DFT results

DD-RSH-CAM gives a Gd-for-Al substitution in normal spinel MgAl<sub>2</sub>O<sub>4</sub> a nearest-neighbor Gd-O distance (charge state +1) of 2.12 Å, a displacement of Gd from the lattice site in charge state +1 of 0.04 Å, a nearest-neighbor Gd-O distance (charge state 0) of 2.21 Å, a displacement of Gd from the lattice site in charge state 0 of 0.01 Å, a nearest-neighbor Gd-O distance (charge state -1) of 2.23 Å and a displacement of Gd from the lattice site in charge state -1 of 0.01 Å.